Computed values

| Compound | Functional | Remark | Result |
|---|---|---|---|
| a-SiO₂-P₂O₅-TiO₂ (18.8 mol% TiO₂ and 17.6 mol% P₂O₅, balance SiO₂) | r2SCAN+rVV10 | a learned potential made the glass; this method failed its lab check; its conductivities tend to be low | kAF (T = 100 K) 0.422 W/(m·K); kAF (T = 150 K) 0.571 W/(m·K); kAF (T = 200 K) 0.673 W/(m·K); kAF (T = 250 K) 0.747 W/(m·K); kAF (T = 400 K) 0.882 W/(m·K); kAF (T = 500 K) 0.932 W/(m·K) |
| a-Si₀.₇₁Al₀.₂₉OxNy (N/(N+O) = 0.71) | r2SCAN+rVV10 | a learned potential made the glass; this method failed its lab check; its conductivities tend to be low | kAF (T = 100 K) 0.498 W/(m·K); kAF (T = 150 K) 0.800 W/(m·K); kAF (T = 200 K) 1.03 W/(m·K); kAF (T = 250 K) 1.21 W/(m·K); kAF (T = 400 K) 1.51 W/(m·K); kAF (T = 500 K) 1.62 W/(m·K) |
| a-Ge₃₅Sb₃₁Se₂₅S₉ | r2SCAN+rVV10 | a learned potential made the glass; this method failed its lab check; its conductivities tend to be low | kAF (T = 600 K) 0.176 W/(m·K) |
| amorphous Zn70Si30 oxide | r2SCAN+rVV10 | a learned potential made the glass; this method failed its lab check; its conductivities tend to be low | kAF (T = 600 K) 0.744 W/(m·K) |
| a-C₅₉H₂₀Si₁₁O₁₀ (density 2.711 g/cm³) | r2SCAN+rVV10 | a learned potential made the glass; the glass is under strong stress; this method failed its lab check; its conductivities tend to be low | kAF (T = 600 K) 1.83 W/(m·K) |
| a-C₀.₈₄H₀.₁₁Si₀.₀₅ (density 2.723 g/cm³) | r2SCAN+rVV10 | a learned potential made the glass; this method failed its lab check; its conductivities tend to be low | kAF (T = 600 K) 2.52 W/(m·K) |
| a-Se₄₇Sb₃₁Ge₂₂ | r2SCAN+rVV10 | a learned potential made the glass; this method failed its lab check; its conductivities tend to be low | kAF (T = 100 K) 0.147 W/(m·K); kAF (T = 150 K) 0.155 W/(m·K); kAF (T = 200 K) 0.158 W/(m·K); kAF (T = 250 K) 0.160 W/(m·K); kAF (T = 400 K) 0.162 W/(m·K); kAF (T = 500 K) 0.162 W/(m·K) |
| a-SiO₂-GeO₂-SrO (20 mol% GeO₂ and 10 mol% SrO, balance SiO₂) | r2SCAN+rVV10 | a learned potential made the glass; this method failed its lab check; its conductivities tend to be low | kAF (T = 600 K) 0.877 W/(m·K) |